We ran r2SCAN meta-GGA on the (0001) facet of PtMn₃ (P6₃/mmc, no. 194) (slab thickness = 7.9 Å) (remark: doubtful) and found that its surface formation energy is 2.74 J/m2. We ran GGA-PBEsol on a neutral vanadium vacancy (site 2 of 2) in V₃TiO₈ (Cmmm, no. 65) (simulation box of 24 atoms) and found that its DOS within ~0.4 eV of EF is 0.089 states/eV per atom, its spin polarization P close to the Fermi level is 25.67 %, its total magnetic moment per cell is 0.999 Bohr magnetons and its highest spin moment of any atom is 0.319 Bohr magnetons. When Ge substituting for As (next to 1 Al and 3 Ga) in Ga3AlSb2As2 (Pmm2) (12.5% Ge) is calculated with r2SCAN meta-GGA, the unit-cell parameter a is 4.186 angstrom, the b-axis lattice constant is 8.311 angstrom, the c-axis length is 11.89 angstrom, the average distance from the impurity site to the 4 nearest atoms is 2.451 angstrom and the change in average atomic volume is 0.088 %. We ran GGA-PBE on a neutral Se-on-S antisite in ordered WS₀.₅Se₁.₅ (P3m1, no. 156) (24-atom simulation cell, with respect to the elemental phases) (remark: doubtful: it includes the strain energy of another functional's geometry) and found that its formation enthalpy is 0.46 eV. We ran GGA-PBE on the (010) facet of ordered Mg₀.₄Cd₀.₂Hg₀.₄S₀.₄Te₀.₆ (Cm, no. 8) (slab thickness = 8.7 Å) and found that its valence band maximum below the vacuum level is 5.57 eV. We ran GFN1-xTB (tight binding) on SnCSi₆ (R3m, no. 160) and found that its DOS within ~0.4 eV of EF is 0.318 states/eV per atom. When a substitutional N impurity at the C site (site 4 of 5) in silicon carbide (SiC) (P3m1, no. 156) (1/20 substitution) is calculated with HSEsol, the theoretical largest energy gap near the Fermi level is 1.980 eV and the theoretical gap between the highest occupied and lowest unoccupied levels is 0.000 eV. In the lab, undoped SiC (4H, P63mc) shows a band gap of 3.25 eV (298 K). We ran GGA-PBE on Ta₃Ge₅Si (C2, no. 5) and found that its mean atomic volume is 16.1 Å3/atom. We ran GGA-PBE on the (110) facet of FeMnV₂ (P4/mmm, no. 123) (slab thickness = 8.0 Å) (remark: doubtful) and found that its theoretical bandgap is 0.00 eV. We ran r2SCAN meta-GGA on a neutral lattice vacancy in cubic diamond (carbon) (simulation box of 54 atoms) and found that its theoretical largest energy gap near the Fermi level is 2.195 eV and its theoretical gap between the highest occupied and lowest unoccupied levels is 0.000 eV. When undoped C (diamond, Fd-3m) is measured, the band gap is 5.4 eV (0 K). We ran HSE06@PBE on AgCl (P63mc) and found that its theoretical minimum direct band gap is 2.618 eV. As measured, AgCl (phase not stated) has a smallest direct gap of 5.46 eV (4.2 K, exciton peak plus binding energy, optical absorption). When AlSc₂YN₄ (Pmmm, no. 47) is calculated with DFT-LDA, the average distance between Al and its 6 nearest neighbours is 2.148 angstrom. We ran GGA-PBE on the (001) facet of NbTa₂Ge₆ (C222, no. 21) (slab thickness = 20.4 Å) and found that its surface formation energy is 1.74 J/m2. We ran rev-vdW-DF2 on a sheet of SnPS3 (R-3) (1 layer) and found that its valence band maximum below the vacuum level is 5.97 eV. We ran GGA-PBE on MoTaCN (P3m1, no. 156) and found that its unit-cell parameter a is 2.936 angstrom and its c-axis length is 5.790 angstrom. When the (11-20) facet of ordered In₀.₅Al₀.₅N (P3m1, no. 156) (slab thickness = 9.9 Å) is calculated with GGA-PBE (remark: doubtful: it includes the strain energy of another functional's geometry), the surface formation energy is 1.37 J/m2. When a neutral O vacancy in MgZnO2 (R-3m) (28-atom cell, from the pure elements) is calculated with GGA-PBE, the formation enthalpy is 5.26 eV. When Nb substituting for Ti in Ta2TiMoC2 (P3m1) (1 in 4) is calculated with r2SCAN meta-GGA, the DOS within ~0.4 eV of EF is 0.417 states/eV per atom. When a neutral N vacancy (site 7 of 7) in TiZrHf₅N₇ (Cm, no. 8) (simulation box of 42 atoms) is calculated with r2SCAN meta-GGA, the DOS within ~0.4 eV of EF is 0.323 states/eV per atom. We ran DFT-LDA on ordered Ga₀.₈Al₀.₂P₀.₄As₀.₆ (R3m, no. 160) (remark: without LO-TO splitting) and found that its highest Γ-point phonon frequency is 441 1/cm. When a neutral S vacancy (site 4 of 4) in InKP₂S₇ (C2, no. 5) (simulation box of 33 atoms) is calculated with GGA-PBE, the theoretical largest energy gap near the Fermi level is 2.031 eV and the theoretical gap between the highest occupied and lowest unoccupied levels is 2.031 eV. When the (110) facet of fcc hafnium (slab thickness = 9.4 Å) is calculated with GGA-PBE, the DOS within ~0.2 eV of EF is 1.242 states/eV per atom. When a substitutional As impurity at the Se site (site 1 of 2) in ordered InTe₀.₁₂₅S₀.₁₂₅Se₀.₇₅ (R3m, no. 160) (1/12 substitution) is calculated with DFT-LDA, the theoretical largest energy gap near the Fermi level is 0.222 eV and the theoretical gap between the highest occupied and lowest unoccupied levels is 0.000 eV. We ran GGA-PBE on the (100) surface of W2MoSi6 (C2/m) (11.8 Å film) and found that its DOS within ~0.2 eV of EF is 0.337 states/eV per atom.